1. Cs2Na12S7 [P-3]: HSE06 theoretical bandgap energy 2.84 eV
2. As₈Pd₃Rh [R-3]: r2SCAN theoretical bandgap energy 0.00 eV
3. CdCsTe₃Tm [Cmcm]: HSE06 (remark: 4f levels left out) theoretical bandgap energy 2.20 eV; vs observed: band gap = 2.01 eV (orthorhombic)
4. CrGeNb [Pnma]: r2SCAN theoretical bandgap energy 0.00 eV
5. AcAsPd [P6₃/mmc]: HSE06 theoretical bandgap energy 0.00 eV
6. AlCGaY₂ [P4/mmm]: r2SCAN theoretical bandgap energy 0.00 eV
7. ferroelectric cesium dihydrogen phosphate: HSE06 theoretical bandgap energy 7.07 eV
8. CuP4O11 [P-1]: HSE06 theoretical bandgap energy 4.71 eV